crystal & case & functional & remark & result \\
\hline
amorphous In-Zn-O with In:Zn = 1:3 & In atom (neighbours O at 2.07, 2.09, 2.16, 2.21 and 2.34 Å; nearest metal Zn at 3.21 Å; 2.28 Å from the defect) at an O vacancy (charge +1; the missing O was bonded to 2 In and 2 Zn; nearest metals In at 1.8 Å, In at 2.3 Å, Zn at 2.5 Å, Zn at 2.9 Å and Zn at 2.9 Å) & HSE06 on r2SCAN geometries & not checked against measurements; a learned potential made the glass; it may ionize in a larger cell; this method's Ga and In couplings were 30 to 70% too small in two measured radicals; the isotropic part lacks core polarization; this form is never the stable one in HSE06 & a$_{iso}$(¹¹⁵In) 481 MHz; principal value of A(¹¹⁵In) with the smallest magnitude 468 MHz; intermediate-magnitude principal value of the ¹¹⁵In hyperfine tensor 470 MHz; ¹¹⁵In hyperfine interaction along the principal axis of strongest coupling 505 MHz \\
C_S point defect in suspended monolayer 2H-MoS$_2$ & - & dielectric-dependent range-separated hybrid r2SCAN & such values missed their lab check & (0/−) defect level above the top of the valence band 1.75 eV; (0/−) defect level below the bottom of the conduction band 1.01 eV; ε(0/-1) − E$_{vac}$ -4.91 eV \\
gaseous SiHMe(OEt) & name: ethoxohydrido(methyl)silicon & PBE0-D3(BJ)//ωB97X-D3(BJ) & not checked against measurements & vertical ionization potential 7.54 eV; first adiabatic ionization energy 6.41 eV; vertical electron affinity (VEA) 0.26 eV; adiabatic electron affinity 0.94 eV; anion VDE 1.66 eV \\
initially bare MgO(100), after replacing 2.8 O per nm² by 2 F each & reaction O(surface) + F2(g) → 2 F(surface) + 1/2 O2(g), surface unit cell of 1.41 nm² & RPBE//r2SCAN+rVV10 & not checked against measurements; a rebuilt layer, which a real surface needn't reach & cumulative average reaction energy up to this coverage, starting from zero -4.86 eV \\
hydroxylated m-HfO$_2$($\bar{1}$11) with 2.3 terminal and 2.3 bridging OH groups per nm² & gain peak (mostly the O-H stretch of hydrogen-bonded OH bonded to two Hf; the lower in wavenumber of 2 such) in the infrared difference spectrum (after less before, reacting groups only, field normal to the surface, 20 cm-1 line width) of the step O-H* + HfI4 → O-HfI3* + HI, 1.3 nm² supercell & r2SCAN+rVV10 & not checked against measurements; the product may have lower forms & infrared intensity per cell of a single line as high as the gain peak 31 km/mol \\
a-SiO$_2$ with an OH site density of 4.1 sites/nm² & reaction O-H* + Ru(tmm)(CO)3 → O-Ru(CO)3(tmm·H)* (Ru(tmm)(CO)3 = tricarbonyl(trimethylenemethane)ruthenium) at a full inhibitor layer of trimethoxy(phenyl)silane (bound by SiPh(OMe)3 + H* → SiC8H11O2* + CH4O; 2.1 per nm²), at a gas pressure of 10 Pa, in a 1.45 nm² simulation cell & transition-state theory on rev-vdW-DF2//r2SCAN+rVV10 & not checked against measurements; one patch of a glass that a learned potential made; the product can fall back, so it assumes a further step that takes 1 s; the slab has a lower form; with estimated vibrations & log10 of the net turnover frequency in s⁻¹ at 150 °C, neglecting competing reactions -19.0; log10 of the net turnover frequency in s⁻¹ at 250 °C, neglecting competing reactions -18.1; log10 of the net turnover frequency in s⁻¹ at 350 °C, neglecting competing reactions -17.5 \\
neutral Lu atom interacting with a neutral Bi atom in vacuum & most stable electronic state found within the spin-unrestricted approach & scalar-relativistic PBE0 & unlike r2SCAN's & net number of unpaired spins at a separation of 1.4 Å 0.00 \\
reaction NiCp(NO)* → Ni(cyclo[CCHCHCHCH])(NO)* + H* on Al/Ni-terminated NiAl(110) & - & optB88-vdW//rev-vdW-DF2 & this method puts whole depositions too far uphill & reaction energy E$_{rxn}$, non-interacting separate adsorbates 0.72 eV \\
InGaZnO$_4$ in a low-density amorphous state at 5.53 g/cm³ & H atom (of a hydroxyl; nearest O at 0.962 and 2.29 Å; its O has Ga at 1.84 Å (which has 5 O), Zn at 1.95 Å (4 O)) at interstitial H (charge -1; as a hydroxyl; nearest metals Ga at 2.4 Å, Zn at 2.5 Å, Ga at 2.7 Å, In at 2.9 Å and Zn at 3.0 Å) & LAK on r2SCAN geometries & such values missed their lab check, which had only other elements; a learned potential made the glass; metals trap two of the electrons, and in HSE06 such forms are almost never as stable as charge +1; includes a lasting rearrangement of the glass & ²H quadrupole coupling C_Q (eQV_zz/h) 0.309 MHz; EFG asymmetry parameter η 0.06 \\
Heusler InPd$_2$Y & r2SCAN-optimized geometry & LAK + Boltzmann transport with a constant relaxation time & the same calculation in r2SCAN missed its lab check on Hall coefficients for a constant mean free path; the lattice has imaginary phonons at 295 K in one or more functionals; the mean Hall coefficient's sign depends on the scattering that is assumed & ordinary R$_H$ at 295 K (low-field limit, negative if electron-like) 0.041 ×10⁻¹⁰ m³/C \\
Ru atom dissolved interstitially in amorphous AlN & in charge state +3, E$_F$ = (E$_{VBM}$ + E$_{CBM}$)/2, averaged over the most favourable site per cell & PBEsol on r2SCAN geometries & not checked against measurements; a learned potential made the glass; charge or spin leaves the guest in some cells & insertion energy relative to bulk Ru 5.07 eV; E$_{sol}$ (ref. free Ru atom) -2.69 eV \\
electron-induced dipolar dissociation of gaseous ZrI$_4$ into I⁻ and ZrI$_3$⁺ & - & B2GP-PLYP-D3(BJ)//ωB97X-D3(BJ) & not checked against measurements & thermodynamic energy threshold E$_{thr}$ at 0 K 7.95 eV \\
the reaction Cu(Me-amd)* → Cu* + Me-amd* on Cu(111) & Me-amd: N,N'-dimethylacetamidinate & RPBE//rev-vdW-DF2 & this method puts whole depositions too far uphill & reaction energy E$_{rxn}$, non-interacting separate adsorbates -0.04 eV \\
rutile TiO$_2$ & substitutional Cu on the Ti site, spin-3/2 center with charge 0 and roughly C1 symmetry & hybrid DFT (HSE06) & a lower, rearranged state exists & combined contribution of all copper atoms to the net spin magnetisation 1.10 electrons; combined contribution of all oxygen atoms to the net spin magnetisation 1.93 electrons; combined contribution of all titanium atoms to the net spin magnetisation -0.03 electrons \\
amorphous In-Ga-Zn oxide (In:Ga:Zn = 4:2:3) & O atom (bonded to 4 Zn; 3.80 Å from the defect) at interstitial H (charge +1; as a hydroxyl; nearest metals Zn at 2.4 Å, Zn at 2.5 Å, Zn at 2.6 Å, In at 2.8 Å and In at 3.6 Å) & LAK on r2SCAN geometries & such values missed their lab check; a learned potential made the glass; includes a lasting rearrangement of the glass & ¹⁷O C_Q 1.97 MHz \\
amorphous oxide with a metal composition of In:Ga:Zn = 4:1:1 & O atom (bonded to 3 In; 3.14 Å from the defect) at interstitial H (charge -1; as H on metal; nearest metals Zn at 1.6 Å, In at 1.8 Å, In at 3.0 Å, Ga at 3.2 Å and In at 3.2 Å) & DFT (r2SCAN) & not checked against measurements; a learned potential made the glass; usually not the lowest form at this charge; without the cell's charged background, about 0.2 eV higher per unit of positive charge; with the core hole its sign may differ & initial-state O 1s binding energy relative to the average for oxygen in the defect-free film -0.44 eV; initial-state ΔBE(O 1s) vs. the same atom without the defect -0.03 eV \\